A neutral vacancy on the gold sublattice in Ta₃Au in P4/mmm (calculated in a cell of 32 atoms) was studied in r2SCAN meta-GGA, where its density of states within about 0.4 eV of the Fermi energy equals 0.849 states/eV per atom.